First-principles data

compound; system; theory; remark; E_sol (most stable site, vs. free gas, < 0 if bound, median of 5 cells) [eV]
bond-switch-generated a-SiO2 of normal density; one NH3 molecule; r²SCAN on r²SCAN+rVV10 geometries; "not checked against measurements; the glass is a bond-switching model"; -0.57